compound, space group, system, functional, HSE06 band gap with 10% exact exchange [eV]
RuGaO4, I4_1md, share: 10, HSE06 with 10% exact exchange, 0.18